Relaxed structures from a DFT study of these cases:
- atomic C on the stepped Ru(10-15) surface; 1.0 C atoms/nm²
- subsurface interstitial C under the stepped Ru(10-15) surface; 1.0 C atoms/nm²
- inward diffusion of C at the stepped Ru(10-15) surface; 1.0 C atoms/nm²
- outward diffusion of C at the stepped Ru(10-15) surface; 1.0 C atoms/nm²
- the transition state for diffusion of C into the stepped Ru(10-15) surface; 1.0 C atoms/nm²

They can include metastable forms, forms that only their symmetry keeps from distorting, and reference structures, such as a clean host or a free molecule. Many lattices were held, and may come from another functional. Learned potentials proposed many of the starting structures, and made any amorphous part.

A slab (1 C and 78 Ru atoms), relaxed in rev-vdW-DF2 with the first 21 atoms held:
79
Lattice="12.5576 0 0 -0.8766 8.0795 0 0 0 23.3" pbc="T T F"
Ru 1.042 0.113 5.5
Ru 0.75 2.806 5.5
Ru 0.458 5.499 5.5
Ru 6.737 2.093 5.634
Ru 6.444 4.787 5.634
Ru 6.152 7.48 5.634
Ru 11.262 1.222 6.303
Ru 10.97 3.915 6.303
Ru 10.678 6.608 6.303
Ru 4.691 0.509 6.437
Ru 4.399 3.202 6.437
Ru 4.107 5.895 6.437
Ru 8.925 2.331 7.106
Ru 8.632 5.024 7.106
Ru 8.34 7.717 7.106
Ru 2.354 1.618 7.24
Ru 2.061 4.311 7.24
Ru 1.769 7.004 7.24
Ru 6.879 0.746 7.909
Ru 6.587 3.439 7.909
Ru 6.295 6.133 7.909
Ru -0.003 2.723 7.944
Ru 0.289 0.028 7.953
Ru -0.296 5.417 7.954
Ru 4.535 1.855 8.658
Ru 4.244 4.548 8.657
Ru 3.952 7.24 8.658
Ru 10.531 1.144 8.8
Ru 10.238 3.837 8.8
Ru 9.949 6.529 8.798
Ru 2.487 0.27 9.478
Ru 2.203 2.963 9.492
Ru 1.903 5.655 9.478
Ru 8.192 2.252 9.614
Ru 7.901 4.946 9.612
Ru 7.61 7.636 9.612
Ru 0.148 1.376 10.256
Ru -0.145 4.072 10.257
Ru -0.431 6.763 10.262
Ru 6.147 0.666 10.428
Ru 5.849 3.359 10.425
Ru 5.565 6.052 10.427
Ru 10.366 2.488 11.08
Ru 10.087 5.176 11.101
Ru 9.793 7.88 11.1
Ru 3.799 1.765 11.23
Ru 3.506 4.473 11.229
Ru 3.211 7.159 11.222
Ru 8.347 0.906 11.894
Ru 8.045 3.594 11.898
Ru 7.767 6.293 11.9
Ru 1.756 0.191 12.03
Ru 1.438 2.879 12
Ru 1.173 5.573 12.031
Ru 6.002 2.011 12.696
Ru 5.711 4.71 12.699
Ru 5.42 7.399 12.7
Ru 11.988 1.306 12.826
Ru 11.693 3.992 12.828
Ru 11.399 6.688 12.828
Ru 3.947 0.397 13.516
Ru 3.685 3.124 13.49
Ru 3.36 5.843 13.514
Ru 9.332 5.105 13.648
Ru 9.05 7.79 13.64
Ru 9.611 2.404 13.675
Ru 0.996 6.917 14.248
Ru 1.562 1.453 14.314
Ru 1.249 4.298 14.316
Ru 7.556 0.83 14.361
Ru 7.27 3.511 14.363
Ru 6.977 6.198 14.359
Ru 11.707 2.632 14.984
C 2.489 2.995 15.046
Ru 11.577 5.352 14.984
Ru 11.289 8.033 14.984
Ru 5.347 1.922 15.135
Ru 5.053 4.653 15.137
Ru 4.759 7.327 15.124

A slab (1 C and 78 Ru atoms), relaxed in rev-vdW-DF2 with the first 21 atoms held:
79
Lattice="12.5576 0 0 -0.8766 8.0795 0 0 0 23.3" pbc="T T F"
Ru 1.042 0.113 5.5
Ru 0.75 2.806 5.5
Ru 0.458 5.499 5.5
Ru 6.737 2.093 5.634
Ru 6.444 4.787 5.634
Ru 6.152 7.48 5.634
Ru 11.262 1.222 6.303
Ru 10.97 3.915 6.303
Ru 10.678 6.608 6.303
Ru 4.691 0.509 6.437
Ru 4.399 3.202 6.437
Ru 4.107 5.895 6.437
Ru 8.925 2.331 7.106
Ru 8.632 5.024 7.106
Ru 8.34 7.717 7.106
Ru 2.354 1.618 7.24
Ru 2.061 4.311 7.24
Ru 1.769 7.004 7.24
Ru 6.879 0.746 7.909
Ru 6.587 3.439 7.909
Ru 6.295 6.133 7.909
Ru 0.293 0.03 7.946
Ru 0.004 2.724 7.945
Ru -0.29 5.417 7.946
Ru 4.535 1.851 8.658
Ru 4.242 4.55 8.659
Ru 3.956 7.241 8.662
Ru 10.532 1.145 8.791
Ru 10.241 3.837 8.79
Ru 9.947 6.53 8.79
Ru 2.5 0.274 9.496
Ru 2.207 2.964 9.498
Ru 1.915 5.654 9.496
Ru 8.194 2.254 9.613
Ru 7.902 4.943 9.614
Ru 7.611 7.638 9.614
Ru 0.147 1.382 10.251
Ru -0.144 4.069 10.255
Ru -0.436 6.763 10.252
Ru 6.147 0.67 10.433
Ru 5.848 3.359 10.427
Ru 5.565 6.049 10.434
Ru 10.376 2.49 11.087
Ru 10.083 5.184 11.088
Ru 9.792 7.876 11.086
Ru 3.801 1.774 11.246
Ru 3.51 4.469 11.247
Ru 3.214 7.16 11.23
Ru 8.344 0.91 11.893
Ru 8.036 3.597 11.906
Ru 7.762 6.288 11.893
Ru 1.747 0.187 12.014
Ru 1.462 2.884 12.028
Ru 1.166 5.579 12.015
Ru 6.009 2.01 12.706
Ru 5.716 4.715 12.706
Ru 5.436 7.403 12.699
Ru 11.988 1.303 12.813
Ru 11.688 4 12.816
Ru 11.404 6.692 12.811
Ru 3.916 0.403 13.515
Ru 3.329 5.835 13.516
Ru 9.622 2.416 13.639
Ru 3.587 3.115 13.561
Ru 9.329 5.092 13.645
Ru 9.034 7.795 13.653
Ru 1.537 1.525 14.242
Ru 1.239 4.23 14.242
Ru 0.977 6.918 14.237
Ru 7.63 0.816 14.36
Ru 7.31 3.52 14.363
Ru 7.045 6.231 14.361
Ru 11.853 2.652 14.964
Ru 11.563 5.354 14.967
Ru 11.275 8.035 14.963
Ru 4.749 7.328 15.112
Ru 5.306 1.797 15.17
Ru 4.987 4.772 15.17
C 4.127 3.176 15.641

A slab (1 C and 78 Ru atoms), relaxed in rev-vdW-DF2 with the first 21 atoms held:
79
Lattice="12.5576 0 0 -0.8766 8.0795 0 0 0 23.3" pbc="T T F"
Ru 1.042 0.113 5.5
Ru 0.75 2.806 5.5
Ru 0.458 5.499 5.5
Ru 6.737 2.093 5.634
Ru 6.444 4.787 5.634
Ru 6.152 7.48 5.634
Ru 11.262 1.222 6.303
Ru 10.97 3.915 6.303
Ru 10.678 6.608 6.303
Ru 4.691 0.509 6.437
Ru 4.399 3.202 6.437
Ru 4.107 5.895 6.437
Ru 8.925 2.331 7.106
Ru 8.632 5.024 7.106
Ru 8.34 7.717 7.106
Ru 2.354 1.618 7.24
Ru 2.061 4.311 7.24
Ru 1.769 7.004 7.24
Ru 6.879 0.746 7.909
Ru 6.587 3.439 7.909
Ru 6.295 6.133 7.909
Ru 0.281 0.031 7.948
Ru -0.302 5.414 7.948
Ru -0.003 2.723 7.952
Ru 3.983 7.245 8.648
Ru 4.536 1.854 8.674
Ru 4.245 4.548 8.674
Ru 10.521 1.146 8.798
Ru 10.229 3.833 8.8
Ru 9.92 6.527 8.787
Ru 2.52 0.366 9.473
Ru 2.218 2.966 9.515
Ru 1.956 5.569 9.473
Ru 8.198 2.255 9.623
Ru 7.906 4.942 9.622
Ru 7.61 7.641 9.627
Ru 0.118 1.407 10.264
Ru -0.168 4.038 10.264
Ru -0.552 6.754 10.287
Ru 6.144 0.664 10.448
Ru 5.86 3.36 10.442
Ru 5.56 6.055 10.447
C 1.387 6.962 10.785
Ru 10.364 2.488 11.112
Ru 10.081 5.182 11.108
Ru 9.787 7.876 11.107
Ru 3.817 1.81 11.274
Ru 3.533 4.438 11.274
Ru 3.325 7.173 11.26
Ru 8.331 0.91 11.92
Ru 8.038 3.595 11.916
Ru 7.753 6.291 11.915
Ru 1.45 2.881 12.049
Ru 1.707 0.283 12.103
Ru 1.145 5.474 12.103
Ru 6.017 2.017 12.724
Ru 5.724 4.708 12.724
Ru 5.447 7.404 12.74
Ru 11.982 1.304 12.852
Ru 11.69 3.994 12.852
Ru 11.365 6.685 12.879
Ru 3.934 0.435 13.591
Ru 3.637 3.121 13.581
Ru 3.352 5.808 13.589
Ru 9.613 2.409 13.678
Ru 9.333 5.096 13.664
Ru 9.04 7.8 13.662
Ru 1.561 1.538 14.317
Ru 1.269 4.22 14.317
Ru 0.968 6.917 14.297
Ru 7.575 0.829 14.395
Ru 7.275 3.516 14.393
Ru 6.998 6.202 14.389
Ru 11.834 2.65 15.011
Ru 11.581 5.342 15.013
Ru 11.288 8.045 15.013
Ru 5.337 1.943 15.149
Ru 5.048 4.634 15.148
Ru 4.756 7.328 15.15

A slab (1 C and 78 Ru atoms), relaxed in rev-vdW-DF2 with the first 21 atoms held:
79
Lattice="12.5576 0 0 -0.8766 8.0795 0 0 0 23.3" pbc="T T F"
Ru 1.042 0.113 5.5
Ru 0.75 2.806 5.5
Ru 0.458 5.499 5.5
Ru 6.737 2.093 5.634
Ru 6.444 4.787 5.634
Ru 6.152 7.48 5.634
Ru 11.262 1.222 6.303
Ru 10.97 3.915 6.303
Ru 10.678 6.608 6.303
Ru 4.691 0.509 6.437
Ru 4.399 3.202 6.437
Ru 4.107 5.895 6.437
Ru 8.925 2.331 7.106
Ru 8.632 5.024 7.106
Ru 8.34 7.717 7.106
Ru 2.354 1.618 7.24
Ru 2.061 4.311 7.24
Ru 1.769 7.004 7.24
Ru 6.879 0.746 7.909
Ru 6.587 3.439 7.909
Ru 6.295 6.133 7.909
Ru 0.266 0.031 7.958
Ru 0.004 2.723 7.955
Ru -0.318 5.413 7.96
Ru 4.046 7.252 8.552
Ru 4.541 1.861 8.688
Ru 4.25 4.544 8.689
Ru 10.524 1.148 8.804
Ru 10.234 3.832 8.804
Ru 9.937 6.527 8.797
Ru 2.381 0.371 9.454
Ru 2.248 2.969 9.538
Ru 1.822 5.536 9.454
Ru 8.18 2.245 9.63
Ru 7.892 4.949 9.629
Ru 7.601 7.638 9.633
C 2.775 7.114 9.957
Ru 0.127 1.374 10.293
Ru -0.166 4.069 10.293
Ru -0.454 6.764 10.286
Ru 6.166 0.666 10.488
Ru 5.854 3.36 10.467
Ru 5.582 6.057 10.486
Ru 10.361 2.491 11.11
Ru 10.086 5.178 11.101
Ru 9.791 7.876 11.103
Ru 3.801 1.782 11.321
Ru 3.51 4.46 11.321
Ru 3.356 7.175 11.711
Ru 8.353 0.912 11.938
Ru 8.046 3.598 11.921
Ru 7.77 6.288 11.937
Ru 1.755 0.195 12.086
Ru 1.47 2.884 12.06
Ru 1.171 5.57 12.086
Ru 11.977 1.305 12.846
Ru 6.023 2.011 12.769
Ru 11.69 3.994 12.848
Ru 5.731 4.715 12.769
Ru 11.396 6.689 12.847
Ru 5.553 7.413 12.8
Ru 3.656 3.121 13.605
Ru 9.637 2.415 13.671
Ru 9.354 5.097 13.663
Ru 9.056 7.796 13.668
Ru 3.9 0.494 13.774
Ru 3.33 5.741 13.776
Ru 1.548 1.531 14.289
Ru 1.255 4.218 14.291
Ru 0.963 6.916 14.299
Ru 7.616 0.842 14.437
Ru 7.32 3.519 14.405
Ru 7.039 6.194 14.436
Ru 11.848 2.65 15.006
Ru 11.567 5.344 15.001
Ru 11.276 8.043 15.001
Ru 5.4 1.961 15.214
Ru 5.111 4.626 15.213
Ru 4.802 7.331 15.215
